Computed values

* norrishite (KLiMn$_2$Si$_4$O$_{12}$): r2SCAN+U maximum on-site magnetic moment 3.26 μB, magnetization 0.00 T, energy by which FM order is favored over the best competing order -60 meV per magnetic atom
* PrCoB [P4/nmm]: r2SCAN+rVV10 density ρ 6.78 g cm⁻³, E$_{compound}$ − E$_{competing}$ phases 7 meV/atom, density of states at the Fermi level 0.57 per eV per atom
* CdBe2Se3 [Cmc21]: r2SCAN+rVV10 average volume per atom 20.1 A^3/atom
* InMo3Te3 [P63/m]: r2SCAN+rVV10 average volume per atom 25.4 A^3/atom